compound & space group & case & functional & remark & result \\
\hline
beta-Si3N4 & P63/m & Rh on Si's site, charge +1, no free-carrier scattering, averaged over directions & PBEsol (partly with r2SCAN force constants) + T-matrix and Boltzmann transport & the same calculation in r2SCAN missed its lab check on dopants that give free carriers; the defect's scattering is probably a little low; may not be converged in the phonon mesh; rough, as it's largely extrapolated to long waves; this method makes the pure crystal's conductivity far too high & lattice thermal conductivity κL (300 K, 1e21 defects/cm³) 17.2 W/m·K \\
Ti(N(CH3)2)4 on Ti5Si3 (0001), Si/Ti-terminated & - & - & rev-vdW-DF2 & - & nearest-neighbour distance from adsorbate Ti to surface Ti 3.03 Å; minimum adsorbate–surface N–Ti distance 2.15 Å; longest Ti–N bond in the adsorbed species 2.10 Å; longest C–N bond in the adsorbed species 1.49 Å \\